LAK on r²SCAN geometries predicts that an In atom (bonded to 5 O; 3.85 Å from the defect) at an O vacancy (charge +2; the missing O was bonded to 2 In, 1 Ga and 1 Zn; nearest metals Zn at 1.9 Å, Ga at 2.0 Å, In at 2.4 Å, In at 2.6 Å and Ga at 3.3 Å) in amorphous In-Ga-Zn oxide (In:Ga:Zn = 2:1:2) (remark: such values missed their lab check, which had only other elements; a learned potential made the glass; the sign means little, as η is near 1) has a ¹¹⁵In nuclear quadrupole coupling constant (C_Q) of -143 MHz. r²SCAN with semicore states gives an O atom (bonded to 3 In at 2.06 to 2.12 Å) in glassy In2O3 (defect-free, melt-quenched sample 4) (remark: such values missed their lab check; a learned potential made the glass) an electric quadrupole coupling constant C_Q of the O-17 nucleus of 4.81 MHz.